{"compound": "cubic carbon", "space_group": "#227", "system": "titanium substitutional (TiC), charge -1, spin 1/2, about D2d symmetry, nucleus: C with 4 C at 1.54 Å, 4.36 Å from the atom with the most spin, mean of 8 alike", "method": "HSE06", "principal ¹³C hyperfine coupling constant of smallest magnitude [MHz]": 1.48, "intermediate-magnitude principal value of the ¹³C hyperfine tensor [MHz]": 1.56, "largest-magnitude principal value of the ¹³C hyperfine tensor [MHz]": 2.35, "core spin-polarisation contribution to the ¹³C Fermi contact term [MHz]": -0.06}
{"compound": "4H-SiC", "space_group": "P63mc", "system": "interstitial C next to interstitial C, 4H polytype, charge +1, spin 1/2, about Cs symmetry, nucleus: C with 1 C at 1.43 Å and 3 Si at 1.83 to 1.86 Å, 2.38 Å from the atom with the most spin", "method": "HSE06", "principal ¹³C hyperfine coupling constant of smallest magnitude [MHz]": 0.43, "intermediate-magnitude principal value of the ¹³C hyperfine tensor [MHz]": -1.93, "largest-magnitude principal value of the ¹³C hyperfine tensor [MHz]": 29.2, "core spin-polarisation contribution to the ¹³C Fermi contact term [MHz]": -11.4}